First-principles data

We ran optB88-vdW//rev-vdW-DF2 on surface decomposition of Ir(C2H4)* to Ir* + C2H4* over Ir(111) (remark: this method puts whole depositions too far uphill) and found that its reaction energy (each species adsorbed separately) is 0.67 eV.
When the EI fragmentation NbO2(OH) + e⁻ → [OH]⁺ + NbO2 + 2e⁻ (gas phase) is calculated with r2SCAN-D4//ωB97X-D3(BJ) (remark: not checked against measurements), the thermochemical threshold energy at 0 K is 17.84 eV.
We ran transition-state theory on optB88-vdW//r2SCAN+rVV10 on MoCl5 adsorbed on hydroxylated m-ZrO2(-111) surface (4.5 bridging OH/nm²) (1.33 nm² supercell, gas pressure 10 Pa) (remark: not checked against measurements; includes a rearrangement of the surface) and found that its log10 of the equilibrium fractional coverage by the intact molecule, ignoring reactions (250 °C) is 0.0.
We ran r2SCAN ΔSCF on r2SCAN+rVV10 geometries on a surface Al atom (bonded to 3 O, and to C of the adsorbate; 0.4 Å above the adsorbate-free surface's top heavy atom) beside intact adsorbed hexafluorobutadiene on bare (0001) surface of α-Al2O3 (adsorbed at an areal density of 0.73/nm²) (remark: its lab check passed, but had no case like this) and found that its core-level Al 2p3/2 binding-energy shift (relative to the substrate's own line) is -1.06 eV, its initial-state part of the Al 2p3/2 shift (relative to the substrate's own line) is -1.24 eV and its final-state (screening) part of the Al 2p3/2 shift (relative to the substrate's own line) is 0.18 eV.
When CH_ads → C_ads + H_ads on Rh(111) (C precoverage = 4.0 nm⁻²) (A = 1.01 nm²) is calculated with rev-vdW-DF2 (remark: this method missed its lab check on clean surfaces' barriers), the activation barrier from the adsorbed reactant is 1.30 eV, the reverse activation barrier from the separately adsorbed products is 0.56 eV and the energy of the transition state less that on the clean surface, both relative to the gas is 0.57 eV.
We ran r2SCAN+rVV10 on monoclinic P21/c ZrO2 doped with 6.25% Ge on the cation sites (epitaxially strained to the (111) plane of the polar phase at -1% biaxial strain, in its own lowest-energy orientation, single Zr30Ge2O64 SQS) (remark: not checked against measurements; the monoclinic phase is strongly distorted) and found that its energy relative to the polar Pca21 film is -0.1 meV per formula unit.
When Ti-doped polar orthorhombic HfO2 (Pca2₁) with Ti on 12.5% of cation sites (σ = 0, Hf28Ti4O64 SQS (one configuration), homogeneous P reversal through P4_2/nmc) is calculated with HSE06 on r2SCAN+rVV10 geometries (remark: not checked against measurements; the tetragonal structure is distorted), the switching barrier is 56.3 meV per formula unit.
When methylsilane adsorbed on a-SiO2 with an OH site density of 4.1 sites/nm² (supercell area of 1.45 nm²) is calculated with transition-state theory on HSE06-D3(BJ)//r2SCAN+rVV10 (remark: not checked against measurements; one patch of a glass that a learned potential made; the slab has a lower form), the Arrhenius activation energy of molecular desorption (250 °C) is 0.49 eV, the log10 of the rate constant of molecular desorption in s⁻¹ (150 °C) is 9.2, the log10 of the rate constant of molecular desorption in s⁻¹ (250 °C) is 10.3, the log10 of the rate constant of molecular desorption in s⁻¹ (350 °C) is 11.0 and the log10 of the rate constant of molecular desorption in s⁻¹ (450 °C) is 11.5.